Simulation summary

Mn3Sn in P63/mmc (+1.2% shear strain between [0001] and [1-100]) was studied in hybrid DFT (HSE06), where its calculated band gap equals 0.00 eV. Within hybrid DFT (HSE06), CdPbSe2 in Pmmn, No. 59 is found to have a calculated band gap of 0.87 eV.